Calculated properties

r²SCAN gives Ca3MoO6 (R-3, rhombohedral) an electronic permittivity by r2SCAN of 4.00. r²SCAN predicts that BaZn2O3 (Cmc21, orthorhombic) has an electronic permittivity by r2SCAN of 3.98. r²SCAN predicts that Sr2AlNbO6 (Fm-3m) has an electronic permittivity by r2SCAN of 4.24. r²SCAN gives SrBe2N2 (I4/mcm, tetragonal) an electronic permittivity by r2SCAN of 4.66. r²SCAN gives CuAl3As2Te2 (P-4m2, tetragonal) an electronic permittivity by r2SCAN of 8.51. r²SCAN predicts that RbBiO2 (C2/c, monoclinic) has an electronic permittivity by r2SCAN of 3.70. r²SCAN predicts that LaCuSe2 (P21/c, monoclinic) has an electronic permittivity by r2SCAN of 9.28. r²SCAN predicts that tetragonal TlSe (I4/mcm, tetragonal) has an electronic permittivity by r2SCAN of 10.72. In the lab, TlSe (I4/mcm) shows an electronic permittivity of 12.